formula; space group; functional; isochoric specific heat at 298 K [J/(g K)]
barium aluminum fluoride (Ba3Al2F12); Pnnm; DFT-r2SCAN; 0.508
ordered BaTe0.5S0.5; P63/mmc; r²SCAN+rVV10; 0.224
SrSnTe2; R-3m; r²SCAN+rVV10; 0.213
EuPS3; P21/c; DFT-r2SCAN; 0.387
strontium calcium fluoride (Sr2CaF6); Immm; DFT-r2SCAN; 0.611
Cl2Cs2H6O6Te; P21/c; DFT-r2SCAN; 0.471
cesium yttrium protactinium selenide (Cs2Y2PaSe6); C2/m; r²SCAN+rVV10; 0.232
LiNiO2 (lithium nickelate); C2/m; r²SCAN+U; 0.766